First-principles data

Formula	Space group	Functional	Result	lab value
hexagonal Pb3AgZr5	P63/mcm	DFT-r2SCAN	density 9.75 g/cm³; signed distance to the hull of all other phases (positive above) -10 meV/atom; cohesive energy E_c 4.76 eV atom⁻¹; N(E_F) 0.80 per eV per atom	-
beta-In2CdSe4	I-4	r2SCAN+rVV10	density 5.46 g/cm³; signed distance to the hull of all other phases (positive above) -25 meV/atom; cohesive energy E_c 3.20 eV atom⁻¹	density = 5.54 g/cm³ (β)
tetragonal Ti8N5	P-4m2	DFT-r2SCAN	density 5.02 g/cm³; signed distance to the hull of all other phases (positive above) 44 meV/atom; cohesive energy E_c 6.31 eV atom⁻¹; N(E_F) 0.49 per eV per atom	-
spinel Rh2MgO4	-	r2SCAN+U	density 6.26 g/cm³; signed distance to the hull of all other phases (positive above) -8 meV/atom	-
CuBe2GaSe4	I-4	r2SCAN+rVV10	density 5.07 g/cm³; signed distance to the hull of all other phases (positive above) 17 meV/atom; cohesive energy E_c 3.95 eV atom⁻¹	-
monoclinic ZnCu2SiSe2S2	C2	DFT-r2SCAN	density 4.73 g/cm³; signed distance to the hull of all other phases (positive above) 10 meV/atom; cohesive energy E_c 3.69 eV atom⁻¹	-
monoclinic Ga2InTe3	C2/m	DFT-r2SCAN	density 5.18 g/cm³; signed distance to the hull of all other phases (positive above) 18 meV/atom; cohesive energy E_c 2.92 eV atom⁻¹	-
cubic Ru2NbGd	Fm-3m	DFT-r2SCAN	density 10.70 g/cm³; signed distance to the hull of all other phases (positive above) 98 meV/atom; cohesive energy E_c 5.98 eV atom⁻¹; N(E_F) 0.22 per eV per atom	-
orthorhombic Y2GeAs	Cmcm	r2SCAN+rVV10	density 5.71 g/cm³; signed distance to the hull of all other phases (positive above) 20 meV/atom; cohesive energy E_c 5.35 eV atom⁻¹; N(E_F) 0.31 per eV per atom	-
orthorhombic AlZnSbTe	Pmn21	DFT-r2SCAN	density 4.89 g/cm³; signed distance to the hull of all other phases (positive above) 9 meV/atom; cohesive energy E_c 2.88 eV atom⁻¹	-
orthorhombic Pt3ZnO6	Cmmm	DFT-r2SCAN	density 11.06 g/cm³; signed distance to the hull of all other phases (positive above) -33 meV/atom; cohesive energy E_c 4.41 eV atom⁻¹	-
Ti3CSe	Cmcm	DFT-r2SCAN	density 5.64 g/cm³; signed distance to the hull of all other phases (positive above) -20 meV/atom; cohesive energy E_c 5.85 eV atom⁻¹; N(E_F) 0.43 per eV per atom	-